DFT results

orthorhombic Au3Bi2Cu3 (Amm2, orthorhombic) (at the lattice parameters of Au3Cu3Sn2) was studied in LDA, where its density of states within about 0.2 eV of the Fermi level equals 0.312 states/eV per atom.
Within LAK, rhombohedral copper antimony ditelluride (CuSbTe2) (R3m, rhombohedral) (under an applied pressure of 6 GPa) is found to have a density of states within about 0.2 eV of the Fermi level of 0.497 states/eV per atom and a mean Fermi velocity of 7.258 10⁵ m/s.
Within GGA-PBEsol, VMnZn6 (P4/mmm) (-1.6% biaxial strain in the (001) plane) (remark: doubtful) is found to have a density of states within about 0.2 eV of the Fermi level of 0.416 states/eV per atom, a spin polarisation near the Fermi level of 2.43 %, a largest spin moment on one atom of 2.320 μB, an energy relative to the unstrained cell of 4.499 meV/atom and a mean in-plane stress, positive in tension of -3.128 GPa.
trigonal MoS2Se2Ti (P3m1, trigonal) was studied in PBE+D3(BJ) (remark: doubtful), where its density of states within about 0.2 eV of the Fermi level equals 0.199 states/eV per atom.